DFT results

At the r²SCAN+rVV10 level, BeCd4S5 (I-4m2) shows a hole effective mass (harmonic mean over directions) of 0.397 m₀.